Computed values

Ta (P42/mnm), B trapped at a vacancy, the lowest of the inequivalent Ta sites, vacancies in equilibrium, under 1 bar each of B2H6 and H2, if no compound forms | RPBE on rescaled r2SCAN geometries (remark: not checked against measurements) | log10 of the solubility in B atoms per host atom (100 °C) -6.8
hafnium carbide (HfC) (Fm-3m), interstitial B, p(B2H6) = p(H2) = 1 bar, assuming no compound formation | RPBE on rescaled r2SCAN geometries (remark: not checked against measurements) | log10 of the solubility in B atoms per host atom (100 °C) -31.7 | log10 of the solubility in B atoms per host atom (400 °C) -15.1 | log10 of the solubility in B atoms per host atom (800 °C) -7.3